First-principles data

* Ge5Si4C (Imm2), Ga substituting for Si (site 1 of 4), 1 in 20: r²SCAN substitution energy E_sub -0.02 eV
* CdSnPAs (I212121), Se substituting for As, 1 in 8: vdW-DF2 (remark: doubtful: it includes the strain energy of another functional's geometry) substitution energy E_sub -0.35 eV
* Ba₂IrCuO₆ (Fm3̄m, cubic), point defect Ag_{Cu}, 1 in 4: GGA-PBEsol (remark: doubtful) substitution energy E_sub 1.36 eV
* BaScAs (P4/nmm, tetragonal), point defect Pb_{As}, 1 in 8: TM substitution energy E_sub 2.03 eV
* CaOBr, point defect Cl_{Br} in a sheet, 1 in 8: MACE-MPA-0 (machine-learned potential) substitution energy E_sub -0.46 eV
* titanium disilicide (C2/c, monoclinic), point defect Ta_{Ti}, 1 in 10: MS-PBEl (remark: doubtful: it includes the strain energy of another functional's geometry) substitution energy E_sub 0.76 eV
* Ca4IrO6 (R-3c), Zr substituting for Ca (6-fold site), 1 in 16: r²SCAN substitution energy E_sub -2.75 eV
* TiMoSi (P31m, trigonal), point defect Nb_{Ti}, 1 in 9: r2SCAN+SOC substitution energy E_sub 0.09 eV